cubic Ir in Fm-3m, freestanding [111]-oriented nanowire, 1.52 nm in diameter,, 85 atoms in one repeat length | r2SCAN meta-GGA | broken-bond fraction of the ideal bulk-truncated structure (bulk bonds ≤ 3.27 Å): 18 % | ratio of undercoordinated to total atoms Nuc/N_tot for the ideal bulk truncation: 56 %
orthorhombic PtSi in Pnma, freestanding [010]-oriented nanowire, 1.35 nm in diameter,, 34 atoms/cell, cell formula Pt17Si17 | r2SCAN meta-GGA | broken-bond fraction of the ideal bulk-truncated structure (bulk bonds ≤ 2.9 Å): 19 % | ratio of undercoordinated to total atoms Nuc/N_tot for the ideal bulk truncation: 56 %
trigonal Ta2N in P-3m1, freestanding [2-1-10]-oriented nanowire, 0.81 nm in diameter,, 12 atoms/cell, cell formula Ta8N4 | r2SCAN meta-GGA | broken-bond fraction of the ideal bulk-truncated structure (bulk bonds ≤ 2.61 Å): 21 % | ratio of undercoordinated to total atoms Nuc/N_tot for the ideal bulk truncation: 58 %